| formula | space group | case | functional | remark | result |
|---|---|---|---|---|---|
| GaP (gallium(III) phosphide) | #216 | As on Ga's site at the Ga core of the perfect 60° dislocation, Burgers vector 1/2⟨110⟩, line along ⟨110⟩, glide plane (111), core structure: glide set, with a 5/7 ring and a single period, one defect per 15.4 Å of line | HSE06 on r2SCAN geometries | the same calculation in r2SCAN missed its lab check in Si | binding energy to the dislocation (positive = attractive) for a mid-gap Fermi level, charge state 0 at the core and +1 in the bulk 2.95 eV; segregation energy to the dislocation for charge state 0, sign chosen so that positive means attraction 3.02 eV |
| BP (boron phosphide) | #216 | In on B's site at the P core of the 30° Shockley partial, Burgers vector 1/6⟨112⟩, line along ⟨110⟩, glide plane (111), core structure: glide set, with its core atoms paired along the line, one defect per 12.8 Å of line | r2SCAN meta-GGA | this method missed its lab check in Si | defect–dislocation binding energy at EF = EV + 0.15 eV, positive for attraction 1.46 eV; defect–dislocation binding energy at EF = EV + 1.15 eV, positive for attraction 1.46 eV |